crystal	space group	system	method	remark	result
Sr3SeTe2	P-3m1, #164	neutral selenium vacancy, 24-atom cell, from the pure elements	DFT (r2SCAN)	-	energy of formation 5.18 eV
Ta-Nb-Pt compound TaNbPt14	P4/mmm, #123	neutral tantalum on the platinum site (site 4 of 5), 32-atom cell, from the pure elements	OFR2	doubtful: it includes the strain energy of another functional's geometry	energy of formation -0.49 eV
Ag-Au-Sn compound AgAuSn	F-43m, #216	(1 1 0) surface, 9.0 Å film	rVV10	-	E_vac − EF 4.62 eV
Mg-Zn-Al compound MgZn2Al2	I4/mmm, #139	(1 0 0) surface, 11.6 Å film	DFT-PBEsol	-	surface energy per unit area 1.12 J/m^2
hexagonal CsVCl3	P6_3/mmc, #194	-	HSEsol	not the ground state	computed energy band gap 3.09 eV
Hf-Pd-In compound Hf2Pd3In	P-3m1, #164	(10-10) surface, 4.0 Å film	DFT (r2SCAN)	-	mean distance to the closest neighbouring atom 2.661 angstrom; film thickness (nucleus to nucleus) 2.781 angstrom; shortest nearest-neighbor distance 2.512 angstrom
Pd-Au-Cu compound Pd2Au2Cu	C2/m, #12	(1 1 0) surface, 10.6 Å film	hybrid DFT (HSE06)	doubtful: it includes the strain energy of another functional's geometry	surface energy per unit area 1.38 J/m^2
MnCo5	P4/mmm	-	MEAM (force field)	-	volume per atom 11.2 Å³ per atom
indium aluminum nitride (In4AlN5)	Cm, #8	(0 1 0) surface, 3.4 Å film	hybrid DFT (HSE06)	-	mean distance to the closest neighbouring atom 1.928 angstrom; film thickness (nucleus to nucleus) 2.850 angstrom; shortest nearest-neighbor distance 1.759 angstrom
titanium selenide (Ti5Se4)	I4/m, #87	sodium dopant on a titanium site (7-fold site), 20% Na	DFT (r2SCAN)	-	cell parameter along the c axis 3.627 angstrom; average distance from the dopant site to its 7 nearest neighbors 2.918 angstrom
Y8Sb3PTe4	R-3m, #166	neutral yttrium vacancy (next to 1 P, 2 Sb and 3 Te), 32-atom cell, from the pure elements	SevenNet-l3i5 (machine-learned potential)	-	energy of formation 1.88 eV
Ti8N4O	P-4m2	neutral Ti vacancy (next to 3 N and 1 O), 26-atom cell, from the pure elements	PET-OMat-S (machine-learned potential)	-	energy of formation 2.98 eV
Hf-V-Rh compound Hf2V3Rh	R-3m, #166	neutral vanadium vacancy, 24-atom cell	HISS	-	D(E) averaged from about 0.4 eV below to about 0.4 eV above EF 0.607 states/eV per atom
Ta-Pt-Zn compound TaPtZn2	P4mm, #99	(1 1 0) surface, 8.0 Å film	hybrid DFT (HSE06)	-	D(E) averaged from about 0.2 eV below to about 0.2 eV above EF 0.405 states/eV per atom
Ag3AuIn4O8	R-3m	-	mBJ	-	electron effective mass m* 0.51 m0
Ag3PSe4	P-43n	neutral P vacancy, 32-atom cell, from the pure elements	DFT (r2SCAN)	doubtful: the cell's symmetry or starting geometry may have kept it from a lower structure	energy of formation 3.09 eV
β-As2Te3	R-3m, #166	silver dopant on a tellurium site (3-fold site), 1 in 21	HSE06+D3(BJ)	-	computed highest occupied to lowest unoccupied eigenvalue gap 0.000 eV
Co2Al3	I4/mmm	-	hybrid DFT (HSE06)	-	computed energy band gap 0.00 eV
GaNbO4	C2/m	Pb substituting for Ga, 1 in 6	SOGGA	-	net spin magnetization integrated over the cell 1 μ_B; largest on-site spin moment 0.267 μ_B
Sc2MnRh3	Cmmm	(100) surface, 8.7 Å film	MACE-MPA-0 (machine-learned potential)	-	surface energy per unit area 1.65 J/m^2
lithium uranium bromide (Li2UBr6)	C2/m, #12	(1 1 0) surface, 11.4 Å film	TASK	-	largest on-site spin moment 2.147 μ_B
barium lanthanum ruthenium oxide (Ba2LaRuO6)	R-3, #148	selenium dopant on a ruthenium site, 1 in 4	PBEsol+DMFT	not the ground state; doubtful: the run may have ended in a false, metastable or unconverged electronic or spin state	maximum long-time d-shell magnetic moment in the paramagnetic phase 2.176 μ_B; largest instantaneous d-shell moment m_inst 2.495 μ_B
tantalum molybdenum selenide (TaMo3Se8)	Pmm2, #25	chlorine dopant on a selenium site (site 3 of 4), 1 in 16	DFT (r2SCAN)	-	D(E) averaged from about 0.4 eV below to about 0.4 eV above EF 0.366 states/eV per atom
YAg2Si2	I4/mmm	neutral Si-on-Ag antisite, 25-atom cell, from the pure elements	PET-OMat-S (machine-learned potential)	-	energy of formation 1.05 eV